We ran r2SCAN+rVV10 on the band of the bend of OH bonded to Ru and Si (one mode per cell) at the reacting site before the step O-Ru(C5H5)* + H2O → O-Ru(OH)* + CpH (earlier: RuCp2 binds at O-H and loses Cp as CpH) on OH-terminated α-cristobalite SiO2(101) with 4.9 single Si-OH groups per nm² (1.6 nm² surface cell) and found that its share of the named motion in the band is 71 %.

We ran r2SCAN+rVV10 on the band of the rock of NH2 bonded to N (mixed with the bend of NH bonded to Mo and N; wag of NH2 bonded to two Si; one mode per cell) at the reacting site after the step N-MoF5* + N2H4 → N-MoF4(NHNH2)* + HF (earlier: MoF6 binds at N-H and loses F as HF; one surface proton had also moved) on β-Si3N4(0001) with 6.0 NH2 and 6.0 NH per nm² (1.5 nm² cell) (remark: the product may have lower forms) and found that its share of the named motion in the band is 38 %.

We ran r2SCAN+rVV10 on the band of the twist of SiH2 bonded to two Si (mixed with the rock of SiH3 bonded to Si; one mode per cell) at the reacting site after the step Si2H6(g) → Si2H5* + H* (at two neighbouring top atoms (bare Si and bare Si)) on (111)-oriented silicon with hydrogen surface termination outside the reaction site (1.2 nm² surface cell) (remark: the product may have lower forms) and found that its share of the named motion in the band is 71 %.

We ran r2SCAN+rVV10 on the band of the bend of OH bonded to Ga and In (the 2nd highest in wavenumber of 3 such; one mode per cell) at the reacting site after the step O-H* + O-SiH2(NEt2)* → (O)2SiH2* + HNEt2 (earlier: SiH2(NEt2)2 binds at O-H and loses NEt2 as HNEt2) on OH-terminated amorphous InGaZnO4 (6.9 OH nm⁻²) (1.2 nm² surface cell) (remark: one small patch, and a learned potential made the glass; the product may have lower forms) and found that its share of the named motion in the band is 71 %.

When the band of the Ge-O stretch of O bonded to Ge and Hf (mixed with the Hf-O stretch of O bonded to Ge and Hf; the higher in wavenumber of 2 such; one mode per cell) at the reacting site after the step O-H* + Hf(NMe2)4 → O-Hf(NMe2)3* + HNMe2 on Ge(100)-(2×1), with one OH and one H on each dimer, and every OH on the same side of the row (1.3 nm² cell) is calculated with r2SCAN+rVV10 (remark: the product may have lower forms), the share of the named motion in the band is 50 %.

When the band of the bend of CH bonded to two C and W (mixed with the C-C stretch of CH bonded to two C and W; bend of CH bonded to two C and two W; the 3rd highest in wavenumber of 7 such; one mode per cell) at the reacting site after the step aniline → NHPh* + H* (aniline dissociates at a bond to H) on W(110) (clean) (1.1 nm² surface cell) is calculated with r2SCAN+rVV10 (remark: the product may have lower forms), the share of the named motion in the band is 53 %.

When the band of the Hf-F stretch of F bonded to Hf and W (mixed with the symmetric Hf-O stretch of OH bonded to two Hf; the higher in wavenumber of 2 such; 2 modes per cell) at the reacting site after the step O-H* + WF6 → O-WF5* + HF on hydroxylated m-HfO2(-111) with 2.3 terminal and 2.3 bridging OH groups per nm² (1.3 nm² surface cell) is calculated with r2SCAN+rVV10 (remark: other bonds also changed, which the equation doesn't show; the product may have lower forms; less sure, as it couples to atoms that were held), the share of the named motion in the band is 59 %.

We ran r2SCAN+rVV10 on the band of the rock of CH3 bonded to N (mixed with the antisymmetric deformation of CH3 bonded to N; the highest in wavenumber of 3 such; 4 modes per cell) at the reacting site after the step Hf(NMe2)4 → Hf(NMe2)3* + NMe2* on bare GaN(10-10) surface with no adsorbates (1.0 nm² surface cell) (remark: the product may have lower forms) and found that its share of the named motion in the band is 72 %.

When the band of the antisymmetric Ti-O stretch of OH bonded to three Ti (mixed with the antisymmetric Ti-O stretch of O bonded to Mo and three Ti; 5 modes per cell) at the reacting site after the step O-H* + MoO2Cl2 → O-MoO2Cl* + HCl on TiN(111) with a full layer of O where the next N would be and H on 1/3 of those O (0.9 nm² surface cell) is calculated with r2SCAN+rVV10 (remark: an idealized termination; the product may have lower forms; less sure, as it couples to atoms that were held), the share of the named motion in the band is 76 %.

When the band of the antisymmetric deformation of CH3 bonded to two Rh (mixed with the umbrella of CH3 bonded to two Rh; the higher in wavenumber of 2 such; one mode per cell) at the reacting site after the step AlMe3 → AlMe2* + Me* on Rh(111) (clean) (1.0 nm² surface cell) is calculated with r2SCAN+rVV10 (remark: the product may have lower forms), the share of the named motion in the band is 66 %.

When the band of the Al-O stretch of OH bonded to two Al (mixed with the bend of OH bonded to two Al; 3 modes per cell) at the reacting site after the step O-H* + O-MoF5* → (O)2MoF4* + HF (earlier: MoF6 binds at O-H and loses F as HF) on OH-terminated α-Al2O3(0001) with 15.3 bridging OH nm⁻² (1.4 nm² surface cell) is calculated with r2SCAN+rVV10 (remark: the product may have lower forms; less sure, as it couples to atoms that were held), the share of the named motion in the band is 43 %.

We ran r2SCAN+rVV10 on the band of the skeletal bend at C bonded to Ni and O (mixed with the skeletal bend at Ni bonded to three C and three Ru; 2 modes per cell) at the reacting site after the step Ni(CO)4 → Ni(CO)3* + CO* on Ru(0001) (clean) (1.0 nm² surface cell) (remark: the product may have lower forms) and found that its share of the named motion in the band is 53 %.

We ran r2SCAN+rVV10 on the band of the torsion of CH3 bonded to N (mixed with the skeletal bend at Hf bonded to three N and Si; rock of CH3 bonded to N; 4 modes per cell) at the reacting site after the step Si-H* + Hf(NMe2)4 → Si-Hf(NMe2)3* + HNMe2 on 4H-SiC(0001) slab with one H adsorbed on every first-layer Si atom (1.0 nm² surface cell) (remark: the product may have lower forms) and found that its share of the named motion in the band is 52 %.

We ran r2SCAN+rVV10 on the band of the skeletal bend at N bonded to two C and two Ir (mixed with the antisymmetric Ir-N stretch of N bonded to two C and two Ir; skeletal bend at Ir bonded to 9 Ir and N; the 2nd highest in wavenumber of 3 such; one mode per cell) at the reacting site before the step NMe2* + H* → HNMe2 (earlier: HNMe2 dissociates at a bond to H) on bare Ir(111) (1.0 nm² cell) and found that its share of the named motion in the band is 42 %.